DFT results

r²SCAN predicts that a neutral nitrogen-on-phosphorus antisite (site 1 of 2) in Ga7N2P2As3 (P1) (periodic cell with 28 atoms) has a mean outward shift of the defect site's first shell of neighbours of -0.288 Å and a largest shift of a host atom of 0.376 Å.

r²SCAN predicts that a lithium atom occupying a nickel lattice site in Ni2ZrSi2 (I4/mmm) (substitution level 1/10) has a lattice constant a of 3.741 Å, a lattice constant c of 9.736 Å, a mean distance from the doped site to its 4 nearest neighbours of 2.313 Å and a change in volume per atom of 0.505 %.

PET-OMat-S (machine-learned potential) gives the (111) facet of Zn3Mo (Pm-3m) (4.4 Å thick film) a surface energy of 1.5 J/m2.

LDA predicts that the neutral indium vacancy (site 1 of 5) in ordered In0.625Al0.375Sb (Cm) (periodic cell with 48 atoms) (remark: doubtful: the moment doesn't fit the electron count, so bands are partly filled on this k-mesh) has a calculated gap between filled and empty levels of 0.000 eV.

r²SCAN gives NbTaCN (R-3m) a lattice constant a of 3.147 Å and a lattice constant c of 30.94 Å.

vdW-DF-cx predicts that the (010) facet of BaHOCl (Pnma) (9.5 Å thick film) has an ionization energy of 5.6 eV.

HSE06 gives the (110) facet of ZnRh3W2 (P4/mmm) (7.8 Å thick film) (remark: doubtful: it includes the strain energy of another functional's geometry) a surface energy of 2.8 J/m2.

SevenNet-l3i5 (machine-learned potential) predicts that Ni3Mg (P6_3/mmc) has a volume of 12 Å³/atom.

r²SCAN gives the neutral lithium vacancy in HgLi2Br4 (P-42m) (periodic cell with 28 atoms) a net spin moment of the cell of 1 μB and a largest spin moment on one atom of 0.151 μB.

r²SCAN gives an indium atom occupying a germanium lattice site in Ba2GeAs2 (P2_1/c) (substitution level 1/8) a lattice constant a of 8.845 Å, a lattice constant b of 9.763 Å, a lattice constant c of 7.741 Å, a mean distance from the doped site to its 3 nearest neighbours of 2.575 Å and a change in volume per atom of 0.929 %.

r²SCAN predicts that the (001) surface of HfTi2V2N5 (I4/mmm) (10.6 Å film) has a density of states within about 0.2 eV of the Fermi level of 0.603 states/eV per atom.

r2SCAN+SOC gives the (100) surface of ZrTi3Ge2 (I4mm) (5.6 Å film) a work function of 3.8 eV.

r2SCAN+D3(BJ)-ATM gives the (100) facet of Pd7ZrAs2 (I4/mmm) (8.1 Å thick film) a work function of 4.5 eV.

PBEsol predicts that AlZrHf (P6_3/mmc) has a density of states within about 0.4 eV of the Fermi level of 0.889 states/eV per atom, a shear modulus (Hill average) of 60.05 GPa, a Young's modulus (Hill average) of 153.3 GPa, an elastic constant C11 of 197.9 GPa, an elastic constant C12 of 96.18 GPa and an elastic constant C13 of 60.81 GPa.

PBEsol predicts that Zr4NiCu (I422) has a density of states within about 0.4 eV of the Fermi level of 1.146 states/eV per atom.

PBEsol gives the (010) facet of anti-PbCl2-type cesium sulfide (13.2 Å thick film) an ionization energy of 2.8 eV.